Computed values

Formula, Space group, Case, Theory, Remark, Result, experiment
AlGa4N2Sb3, R3m, -, DFT (PBEsol), -, density of states within about 0.2 eV of the Fermi level 0.309 states/eV per atom, -
FeAl3Co4, P4/mmm, "biaxial ε∥ = +2%, (100) plane", MACE-MPA-0 (machine-learned potential), -, volume 11.9 Å³/atom, -
Ga2NP, P3m1, -, PET-OMAD-S (machine-learned potential), -, elastic constant C44 47.72 GPa, -
ZrTiO4, Pnc2, -, r2SCAN meta-GGA, -, energy of formation -3.51 eV/atom, "ZrTiO4 (Pbcn): formation enthalpy = -2024.1 kJ/mol, or -3.4964 eV/atom (298 K)"
Ti2ZrHfSi4, Pm, -, DFT-LDA, -, density of states within about 0.2 eV of the Fermi level 0.283 states/eV per atom, -
CdI2-type MgBr2, -, "biaxial ε∥ = -0.5%, (0001) plane", GW (G0W0 from PBE), -, calculated band gap 6.47 eV, unstrained MgBr2 (P-3m1): band gap = 8.2 eV
PbSrGeO4, P212121, "biaxial ε∥ = +1.5%, (010) plane", PET-MAD-S 1.6 (machine-learned potential), -, "energy relative to the unstrained cell 3.100 meV/atom; mean in-plane stress, positive in tension 2.067 GPa", -
ordered CdS0.5Se0.5, P4/mmm, -, WC, doubtful, density of states within about 0.2 eV of the Fermi level 0.122 states/eV per atom, -
MoW2TaN4, P-3m1, "biaxial ε∥ = -2.4%, (0001) plane", r2SCAN meta-GGA, -, "density of states within about 0.2 eV of the Fermi level 0.389 states/eV per atom; mean in-plane stress, positive in tension -19.70 GPa", -
ordered Na0.5Li0.5S, P3m1, "biaxial ε∥ = +0.5%, (0001) plane", DFT (PBE), -, "hole mass (harmonic mean over directions) 1.438 m_e; energy relative to the unstrained cell 0.234 meV/atom; mean in-plane stress, positive in tension 0.380 GPa", -
SrPbTi2O6, P4/mmm, +0.75% biaxial strain in the (001) plane, DFT (PBEsol), doubtful, mean electron mass 0.61 m_e, -
Bi2TlIn, P3m1, -, DFT (PBE), doubtful, density of states within about 0.2 eV of the Fermi level 0.116 states/eV per atom, -